First-principles data

At the LDA level, SnHfTe3S in Pm, monoclinic shows a D(E) averaged from about 0.4 eV below to about 0.4 eV above EF of 0.318 states/eV per atom.
According to PBE, rock-salt rubidium fluoride(001) (11.5 Å thick film) has a ⟨dNN⟩ of 2.829 Å, a film thickness (nucleus to nucleus) of 8.613 Å and a minimum nearest-neighbour distance of 2.818 Å.
According to PBE, CuCoCr in Imm2, orthorhombic has a volume of 11 A^3/atom.
According to LDA, InCuNi(11-20) in P3m1, trigonal (6.3 Å thick film) has a surface energy σ of 1.4 J/m².